First-principles data

crystal  space group  theory  remark  average altermagnetic spin splitting (HSE06) [eV]
CoMn(CO$_{3}$)$_{2}$  P2$_{1}$/c  a study of an altermagnet's splitting in HSE06 (with r2SCAN's k-mesh correction)  from a coarse k-mesh  0.031